Computed values

crystal & space group & system & method & result \\
\hline
FeCuC$_2$O$_6$ & #148 & -2.25% biaxial strain in the (0001) plane & PBE & average volume per atom 10 Å3/atom \\
Ir$_4$GeSi & #166 & - & r²SCAN & calculated band gap E$_g$ 0.0 eV \\